First-principles data

formula & case & method & remark & result \\
\hline
one Br atom on free-standing monolayer h-BN with a divacancy & TS geometry for crossing the membrane & rev-vdW-DF2 on r²SCAN+rVV10 geometries & bonds of the sheet break open & net magnetic moment 1 μ_B \\
Ga dangling bond (backed by three As) with Si in place of the Ga near the interface of Al2O3 on In0.5Ga0.5As(110) & 0.8 Å inside In₀.₅Ga₀.₅As from its lower (110) interface with Al₂O₃ (interface 2) & hybrid DFT (HSE06) & one site in one model & total spin magnetic moment (q = +2) 0.00 μ_B; minimum bond length at the Si atom (Si–As bond), charge state +2 2.311 Å; IAO atomic charge of Si for the defect in charge state +2 0.42 e \\
As substitutional at the Te site of freestanding single-layer 2H-MoTe₂ & - & hybrid DFT (HSE06) & such sites, shapes and spins missed their lab check & total spin magnetisation (q = -1) 0.0 μ_B; nearest-neighbor As–Mo distance in charge state -1 2.55 Å; Q_B(As) at q = -1 -0.46 e \\
one H2 molecule on free-standing monolayer h-BN with a single B vacancy & physisorbed & HSE06-D3(BJ) on r²SCAN+rVV10 geometries & the molecule can also react with the sheet & net magnetic moment 1 μ_B; size of the largest atomic moment that opposes the main one (in its PAW sphere) 0.57 μB; size of the largest atomic moment (in its PAW sphere) 0.62 μB; computed band gap at Γ for a periodic sheet of 71 atoms 2.17 eV \\
a C vacancy near the interface of SiO2 on the polar faces of 4H-SiC & 6.4 Å into the 4H-SiC from interface 1, the Si face, (0001), of 4H-SiC against SiO2, at a site bonded to 4 Si & hybrid DFT (HSE06) & one site in one model & total spin magnetic moment (q = -2) 0.00 μ_B; closest Si–Si distance across the vacancy at charge -2 2.46 Å \\
near-interfacial V_O in an amorphous HfO₂/SiO₂ bilayer, both layers amorphous & within a-HfO₂, 2.7 Å beyond interface 1, first shell of 3 Hf & hybrid DFT (HSE06) & one site in one model & total spin magnetic moment (q = +1) 1 μ_B; closest Hf–Hf distance across the vacancy at charge +1 3.48 Å; maximum on-site spin moment from Hirshfeld partitioning, on Hf, charge state +1 0.27 μ_B \\
Re substitutional at the Mo site of freestanding single-layer 2H-MoS₂ & - & hybrid DFT (HSE06) & such sites, shapes and spins missed their lab check & total spin magnetisation (q = +1) 0.0 μ_B; nearest-neighbor Re–S distance in charge state +1 2.37 Å; Q_B(Re) at q = +1 1.04 e; total spin magnetisation (q = 0) 1 μ_B; total spin magnetisation (q = -1) 0.0 μ_B; nearest-neighbor Re–S distance in charge state -1 2.32 Å \\
Fe on W's site beside a vacancy of S in free-standing monolayer 2H-WS2 & - & hybrid DFT (HSE06) & may be a broken-symmetry spin state; such sites, shapes and spins missed their lab check & total spin magnetisation (q = +1) 1 μ_B; total spin magnetisation (q = 0) 2 μ_B \\
Re substituting for Pt in free-standing monolayer 1T-PtSe₂ & - & hybrid DFT (HSE06) & such sites, shapes and spins missed their lab check & total spin magnetisation (q = -1) 2 μ_B; nearest-neighbor Re–Se distance in charge state -1 2.54 Å; Q_B(Re) at q = -1 0.97 e \\
Br on S's site in free-standing monolayer 1T-HfS2 & - & hybrid DFT (HSE06) & such sites, shapes and spins missed their lab check & total spin magnetisation (q = +1) 0.0 μ_B; nearest-neighbor Br–Hf distance in charge state +1 2.85 Å; Q_B(Br) at q = +1 -0.65 e \\
H interstitial near the Si₄O₅N₂–Si(001) interface & bonded to 2 Si (charge +1) or 1 Si (charge -1), 2.4 Å into Si from interface 1 & hybrid DFT (HSE06) & one site in one model; its depth differs with its charge & total spin magnetic moment (q = -1) 0.00 μ_B; minimum bond length at the H atom (H–Si bond), charge state -1 1.489 Å; IAO atomic charge of H for the defect in charge state -1 -0.10 e \\
an O vacancy with added F near the interface of amorphous HfO2 on amorphous InGaZnO4 & 5.7 Å into the amorphous HfO2 from interface 1 & hybrid DFT (HSE06) & one site in one model & total spin magnetic moment (q = +1) 0.00 μ_B; minimum bond length at the F atom (F–Hf bond), charge state +1 2.075 Å; IAO atomic charge of F for the defect in charge state +1 -0.48 e \\